{"compound": "MnSTe", "space_group": "P2/m", "method": "HSE06", "largest on-site spin moment [μ_B]": 3.694}